Simulation summary

We ran TASK on r2SCAN+rVV10 geometries on a shorted capacitor of polar (Pca21) Hf0.5Zr0.5O2 (001) between Ti-ended TiN(111) electrodes (8 cation planes thick, ordered alloy, at +1% biaxial strain, rock-salt TiN strained to fit the film, abrupt single-domain model, polarization counted from cubic fluorite) (remark: not checked against measurements) and found that its electric field across the film thickness (negative when opposing the polarisation) is -1.2 MV/cm. When C on O's site next to Si on Ga's site in β-Ga2O3 (C2/m) (charge 0, spin 1/2, on the Ga site with 4 O at a mean 1.84 Å and the O site with 3 Ga at a mean 1.87 Å, about C1 symmetry, nucleus: Si with 3 O at 1.67 to 1.68 Å and 1 C at 1.77 Å, part of the defect, 1.77 Å from the atom with the most spin) is calculated with HSE06 (remark: the isotropic part lacks core polarization), the Fermi-contact hyperfine coupling a for silicon-29 is 46.7 MHz and the ²⁹Si anisotropic hyperfine parameter b (with A∥ = a + 2b) is -2.37 MHz. When a defect pair of a Si-for-Al substitution and a Ti-for-Al substitution in AlN (aluminum nitride) (charge state 0, C1 symmetry) is calculated with r2SCAN, the ⟨d(Si–N)⟩ over 3 N neighbors of the defect Si is 1.760 angstrom and the net spin magnetic moment is 2 μB. We ran r2SCAN on r2SCAN+rVV10 geometries on an Al atom (in CH3Al; bonded to C, and to 2 N and Ga of the surface) of reacted AlMe3 (split into CH3Al (on Ga and N) and 2 × CH3 (on Ga)) on bare GaN(10-10) (coverage 1.01 per nm²) (remark: other products may be lower) and found that its initial-state Bader charge of Al (no core hole) is 2.30 e, its Al Bader charge (core-hole state, incl. hole charge) is 2.35 e and its Bader electrons gained by the adsorbate upon core-hole creation (overestimates the charge transfer) is 0.51. When the product complex of the gas-phase protolysis Pt(MeCp)(CH3)3 + CH3C(O)OH → Pt(CH3C(O)O)(CH3)3 + MeCpH (singlet; MeCpH: 1-methylcyclopentadiene) is calculated with r2SCAN-D4//ωB97X-D3(BJ) (remark: not checked against measurements), the ΔH(298 K) relative to separated reactants is -46.5 kJ mol⁻¹. When Al(C2H5)3* → Al(C2H5)2* + C2H5* on Cl-precovered, Al-terminated Al3Ti(110) (10.0 Cl/nm²) (1.4 nm² of surface per periodic cell) is calculated with harmonic transition-state theory on rev-vdW-DF2 (remark: this method missed its lab check on clean surfaces' barriers; the layer has a lower arrangement that the search missed; the surface itself rearranges; may include a further rebuilding of the surface; no saddle was found on the path; may be too fast, as any rise to the separated fragments isn't counted), the log10 of the reactive sticking probability at 300 °C, assuming no blocking by the layer is -2.7. When a surface Rh atom (bonded to 9 Rh, and to Cl and W of the adsorbate; 0.1 Å above the adsorbate-free surface's top heavy atom; one of 2 alike) beside the adsorbed product of the step WCl5 → WCl4* + Cl* on adsorbate-free Rh (111) facet (1.01 nm⁻² coverage) is calculated with RPBE ΔSCF on r2SCAN+rVV10 geometries (remark: its lab check passed, but had no case like this; the product may have lower forms), the E_B(Rh 3d5/2) (E_F = 0, calibrated to one experimental line) is 306.99 eV and the E_B(Rh 3d5/2) − E_B(substrate Rh 3d5/2) is -0.23 eV. When SiH2CH3 adsorbed on the F-precovered (16.9 nm⁻²), Si-terminated (112) surface of tetragonal MoSi2 (1.24 nm² of surface per periodic cell) is calculated with rev-vdW-DF2 (remark: the surface itself rearranges; the layer rearranges into a higher form than its reference, and a lower one may exist; an adsorbed state may be short-lived; the layer has a lower arrangement that the search missed; may include a further rebuilding of the surface), the shortest Si(adsorbate)–Si(surface) bond length is 2.44 angstrom, the d(C–H) in the adsorbate is 1.10 angstrom, the d(C–Si) in the adsorbate is 1.88 angstrom and the d(Si–H) in the adsorbate is 1.49 angstrom. We ran HSE06 on Si on Ga's site with added H near the interface of Si3N4 on the polar faces of Al0.25Ga0.75N (3.2 Å into the Al0.25Ga0.75N from interface 1, the metal face, (0001), of Al0.25Ga0.75N against Si3N4) (remark: one site in one model; the passivant doesn't stay bonded at the defect; not checked against measurements) and found that its E_pass (vs. H2 molecules, E_F at Al0.25Ga0.75N midgap, exothermic if negative) is 0.68 eV. We ran PBEsol on the band of the O-H stretch of OH bonded to Ga (one mode per cell) at the reacting site before the step O-SiH3* + H2O → O-SiH2(OH)* + H2 (earlier: SiH3(NiPr2) binds at O-H and loses NiPr2 as HNiPr2) on amorphous InGaZnO4 with 6.9 OH per nm² (1.2 nm² cell) (remark: one small patch, and a learned potential made the glass) and found that its mean bond length ⟨r⟩ of the stretching bonds is 0.972 angstrom. When a defect pair of a Cu-for-Ga substitution and Ga on the As site in GaAs (gallium(III) arsenide) (minimum-energy configuration at every charge state) is calculated with HSE06, the (-/2-) double acceptor level above the valence band is 0.63 eV, the pressure coefficient of the (-1/-2) transition level relative to the valence band maximum is 14 meV/GPa and the d[E_C − ε(-1/-2)]/dP is 103 meV/GPa. We ran HSE06 on a defect pair of a F-for-O substitution and a Zr-for-Y substitution in cubic yttria (charge +1, spin 1/2, on the Y site with 6 O at a mean 2.28 Å, about C1 symmetry, nucleus: O with 4 Y at 2.24 to 2.31 Å, 4.19 Å from the atom with the most spin) and found that its site-projected net spin of p character (PAW sphere) is 0.012 electrons. We ran HSE06 on polar orthorhombic HfO2 (space group 29) with cation-site Ho at 18.8% and compensating O vacancies on 4.69% of the O sublattice (cell and ions relaxed to zero stress, single Hf26Ho6O61 SQS cell) (remark: not checked against measurements; the polar phase is strongly distorted; 4f levels left out) and found that its calculated band-gap energy (counting any defect levels) is 5.54 eV. When a C atom (in a molecule with no bond to the surface; bonded to N and 2 C; C-N 1.36 Å, C-C 1.40 to 1.41 Å) of intact adsorbed benzotriazole on Ru(0001) with 1 ML of H in fcc sites (0.99 nm⁻² coverage) is calculated with RPBE ΔSCF on r2SCAN+rVV10 geometries (remark: its lab check passed, but had no case like this; a charge-transfer final state, so the main line may lie higher), the E_B(C 1s) (E_F = 0, calibrated to one experimental line) is 285.54 eV. When a defect pair of an In-for-Hf substitution and a N-for-O substitution in monoclinic hafnia (P2_1/c) (+1 charge state, spin-1/2, at the O site with 3 Hf neighbors at an average distance of 2.08 Å, near-C1 symmetry) is calculated with r2SCAN on HSE06 geometries, the integrated spin density summed over all Hf sites is 0.01 electrons, the integrated spin density summed over all In sites is 0.00 electrons, the integrated spin density summed over all N sites is 0.77 electrons and the integrated spin density summed over all O sites is 0.23 electrons. When subsurface Si_i in Cu(100) (1.7 Si/nm², most stable site at a depth of 2.15–4.3 Å) is calculated with RPBE on rescaled rev-vdW-DF2 geometries (remark: the same calculation in rev-vdW-DF2 missed its lab check on pure metals; metastable, as a structure with a displaced host atom lies over 1 eV lower), the absorption energy (Si taken from solid Si, negative if exothermic) is 2.21 eV and the energy relative to adsorbed Si is 2.09 eV. When the ligand transfer O* + SOF2 → O-SOF* + F*, which hands F to a top Si atom (originally bonded to 4 O) on amorphous SiO2 containing 1.4 free OH per nm² (simulation cell with a 1.45 nm² cross-section parallel to the surface) is calculated with RPBE//r2SCAN+rVV10 (remark: not checked against measurements; one patch of a glass that a learned potential made; the site is in a strained three-membered ring; the surface is metastable, as it has a lower form), the adsorption energy of the reactant in the initial state, negative when bound is 0.17 eV and the reaction energy from the separated reactants to the product is -1.04 eV. When an O atom (bonded to 2 In and 2 Ga; 2.78 Å from the defect) at interstitial H (charge -1; as H on metal; nearest metals Ga at 1.8 Å, In at 2.0 Å, In at 2.7 Å, Ga at 3.2 Å and In at 3.4 Å) in amorphous In-Ga oxide (In:Ga = 1:2) is calculated with HSE06 on r2SCAN geometries (remark: such values missed their lab check; a learned potential made the glass; usually not the lowest form at this charge), the ¹⁷O quadrupole coupling constant (C_Q) is -2.02 MHz. When the etch step (*Ge)2GeF2 → the surface without it + GeF2(g) (GeF2 leaving; once the site has reacted with 1 HF) on H/Ge(111) at a coverage of one H on every top-layer Ge atom (computational cell spanning 1.25 nm² in the surface plane) is calculated with r2SCAN+rVV10 (remark: its k-points omit Γ, so the gap may be too wide), the slab HOMO energy vs. vacuum before the reaction step is -5.20 eV, the energy of the lowest unoccupied state of the initial slab, referenced to vacuum is -3.65 eV, the E_HOMO of the reacted slab (E_vac = 0, any gas product removed) is -4.78 eV and the E_LUMO − E_vac of the slab (after the step, any gaseous product desorbed) is -4.37 eV. We ran ωB97M-V//ωB97X-D3(BJ) on the gas-phase dissociative ionization e⁻ + CoCp(chd) → Co(chd) + Cp⁺ + 2 e⁻ (chd: 1,3-cyclohexadiene) (remark: not checked against measurements; the double hybrid and the other functionals disagree; a ground state's spin is unsure) and found that its 0 K thermochemical threshold energy is 12.51 eV. We ran TASK on r2SCAN+rVV10 geometries on the Ir(111)/Pca2_1-Hf0.5Zr0.5O2(111)/Ir(111) junction in short circuit (6 cation planes thick, ordered alloy, fcc Ir strained to fit the film, abrupt single-domain model, polarization counted from cubic fluorite, with 1/2 O removed and 1/2 N added for each outermost cation at its top interface) (remark: not checked against measurements) and found that its change in mean electron barrier of both interfaces on polarization reversal (P_up − P_down) is -0.24 eV. When the recoil ejection of TiH from the surface of initially bare TiN(100), then modified (added H: 8.4 per nm²) (kick along the outward normal to the group TiH as a whole, which has 4 Ti-N and 1 Ti-H bonds to the surface and whose Ti lies 2.78 Å below the highest atom, 0.71 nm² cell at 0 K) is calculated with r2SCAN molecular dynamics (remark: not checked against measurements), the outward E_kin of TiH after escape (estimate for 8.8 eV recoil) is 0.12 eV, the outward E_kin of TiH after escape (estimate for 9.292 eV recoil) is 0.68 eV and the outward E_kin of TiH after escape (estimate for 11.23 eV recoil) is 2.56 eV. When aqueous hydrolysis of GeH3-OH at the Ge–O linkage (+3 explicit H2O, pure H2O, associative) is calculated with B3LYP-D4/C-PCM (remark: this method missed its lab check), the free-energy increase ΔG at 25 °C between the two states identified by ωB97M-V as setting the barrier is 90.0 kJ mol⁻¹. We ran r2SCAN with half a core hole on an O atom (of a hydroxyl; neighbours Ga at 1.99 Å (which has 5 O), In at 2.25 Å (6 O), In at 2.28 Å (6 O); H at 1.008 Å; 1.01 Å from the defect) at interstitial H (charge +1; as a hydroxyl; nearest metals In at 2.6 Å, In at 2.6 Å, Ga at 2.6 Å, Ga at 2.7 Å and In at 3.0 Å) in amorphous In-Ga-Zn-O (In:Ga:Zn = 3:2:1) (broadened by 1 eV, energy scale aligned to the experimental peak of ZnO) (remark: not checked against measurements; a learned potential made the glass) and found that its O K-edge XAS peak cross-section (1st of 2 peaks) is 0.80 Mb and its σ_peak (O K-edge, 2nd of 2 peaks) is 1.61 Mb.